Simulation summary

Within optB86b-vdW, Fe$_2$Pt$_3$Pd$_7$ in C2/m, monoclinic is found to have a calculated band-gap energy of 0.00 eV. Cu$_2$BiAlSe$_4$ in I$\bar{4}$2m, tetragonal was studied in DFT (PBEsol), where its absorption edge at α = 10 μm⁻¹ equals 1.445 eV, its reflectivity at 589 nm equals 38.01 %, its index of refraction n for 589 nm light equals 3.581, its k at 589 nm equals 1.456, its index of refraction n for 193 nm light equals 1.697 and its k at 193 nm equals 1.980.